Task: estimate the SevenNet-l3i5 (machine-learned potential) result for MgCdF4 (Cmmm) (on the lattice of MgZnF4).
Answer: lowest optical phonon at the zone centre (negative if imaginary) -122.0 cm⁻¹

Task: estimate the GGA-PBEsol result for MgAg (Cmcm).
Answer: density of states within about 0.2 eV of the Fermi level 0.297 states/eV per atom and mean Fermi velocity 11.79 10⁵ m/s

Q: What does MS2 give for Fe6PtCo (P4/mmm) (+3% biaxial strain in the (110) plane)?
A: The net magnetic moment is 2.3 μB per atom.

Q: What does GGA-PBE give for ScBiRu2O6 (P4/mmm)?
A: The volume is 12 Å³ per atom.

Measurements on SnO2 (cassiterite, P42/mnm) find a density of 7 g/cm³ (synthetic).
Q: What does GGA-PBEsol give for anatase-type tin dioxide?
A: The density is 6.031 g/cm³, the mean distance to the nearest neighbour is 2.067 Å, the lattice constant a is 4.019 Å, the lattice constant c is 10.28 Å and the shortest distance from Sn to another atom is 2.067 Å.

Q: What does GGA-PBEsol give for MnP-type nickel germanide?
A: The formation energy is -0.4 eV per atom.

Q: What does PET-MAD-S 1.6 (machine-learned potential) give for TiP (Fm-3m)?
A: The shear modulus (Hill average) is 74.96 GPa, the Young's modulus (Hill average) is 187.6 GPa, the elastic constant C11 is 314.8 GPa, the elastic constant C12 is 31.30 GPa, the elastic constant C44 is 47.51 GPa and the Poisson's ratio (Hill average) is 0.251.

Task: estimate the MACE-MPA-0 (machine-learned potential) result for Bi2O2S (I4/mmm).
Answer: volume 18 Å³ per atom

Q: What does optB88-vdW give for Mo3ReS8 (Pmm2) (-3% uniaxial strain along [100])?
A: The density of states within about 0.4 eV of the Fermi level is 0.216 states/eV per atom.

Q: What does r2SCAN+rVV10 give for BaGeBr4 (P4/nmm)?
A: The hole mass (harmonic mean over directions) is 1.073 m_e.

Q: What does GGA-PBE give for ZrVSi2 (R-3m)?
A: The elastic constant C44 is 82.03 GPa, the Drude plasma energy (mean over directions) is 3.828 eV, the Drude plasma energy (in the basal plane) is 3.983 eV, the Drude plasma energy (along c) is 3.499 eV, the resistivity times mean free path, ρλ (mean over directions) is 11.77 10⁻¹⁶ Ω m² and the resistivity times mean free path, ρλ (in the basal plane) is 10.65 10⁻¹⁶ Ω m².

Task: estimate the GGA-PBE result for In2PAs (Pmn21) (+0.5% uniaxial strain along [100]).
Answer: energy relative to the unstrained cell 0.118 meV/atom and uniaxial stress, positive in tension 0.354 GPa

Q: What does GGA-PBE give for TiFe (Pm-3m) (at 4 GPa)?
A: The mean Fermi velocity is 4.346 10⁵ m/s, the Drude plasma energy (mean over directions) is 3.737 eV and the resistivity times mean free path, ρλ (mean over directions) is 19.84 10⁻¹⁶ Ω m².

Q: What does GGA-PBEsol give for NaVS2 (C2/m) (+4.5% biaxial strain in the (001) plane, other dimensions held) (remark: doubtful)?
A: The density of states within about 0.4 eV of the Fermi level is 0.751 states/eV per atom.

Q: What does rSCAN give for a sheet of GeS (+3% biaxial strain in its plane) (remark: doubtful: it relaxed to a cell whose proportions differ from the given one's by over 8%; without LO-TO splitting)?
A: The highest zone-center phonon frequency is 364 cm⁻¹.

Q: What does r²SCAN give for TaIrO4 (Cmmm) (remark: doubtful: it includes the strain energy of another functional's geometry)?
A: The formation energy is -2.0 eV per atom.

Q: What does GGA-PBEsol give for layered lithium cobalt oxide?
A: The elastic constant C44 is 62.98 GPa.

Q: What does GGA-PBEsol give for BiVSe4 (Cmcm)?
A: The formation energy is -0.3 eV per atom.

Task: estimate the LDA result for Cd2ZnS2Se (I-4m2) (-1% biaxial strain in the (001) plane).
Answer: volume 23 Å³ per atom

Task: estimate the GGA-PBEsol result for Hf3Co4Ni2Si6 (F222).
Answer: volume 13 Å³ per atom

Q: What does GGA-PBEsol give for In2Ga5As2Sb5 (Cm) (-0.5% biaxial strain in the (100) plane)?
A: The lattice constant a is 18.78 Å, the lattice constant b is 4.295 Å, the lattice constant c is 10.52 Å, the density is 5.628 g/cm³, the mean distance to the nearest neighbour is 2.579 Å and the shortest distance from Ga to its first shell of neighbours is 2.465 Å.

As measured, AgGaS2 (I-42d) has a band gap of 2.76 eV (298 K).
Task: estimate the PBE0@PBE result for AgGaS2 (P-4m2).
Answer: calculated band gap 2.3 eV

Q: What does GGA-PBEsol give for InGa3O6 (R3) (-0.8% biaxial strain in the (0001) plane)?
A: The strain normal to the (0001) plane is 0.676 %.

Task: estimate the r2SCAN+D3(BJ) result for TaSSe (R3m).
Answer: volume 21 Å³ per atom